DFT results

Rh5Ge3(120) in Pbam by r2SCAN meta-GGA -> work function Φ 4.7 eV
NiPdSb2 in P-3m1, (02-21) surface, no spin by r2SCAN+rVV10 -> work function Φ 4.8 eV
Co5Ge in P-3m1, (01-12) surface by r2SCAN meta-GGA -> work function Φ 4.8 eV
Ni3Pt2Ga10(01-12) in R-3m, ISPIN = 1 by r2SCAN meta-GGA -> work function Φ 4.4 eV